First-principles data

crystal & system & theory & remark & result \\
\hline
spinel ZnCr$_2$S$_4$ & uniaxial [001] strain of -1.5% & PBE & without LO-TO splitting & highest zone-center phonon 369 cm⁻¹ \\
CdI2 & sheet, +1% biaxial strain in its plane & LDA & - & hole mass (harmonic mean over directions) 0.859 m_e; energy relative to the unstrained cell 1.256 meV/atom; mean in-plane stress, positive in tension 0.389 N/m \\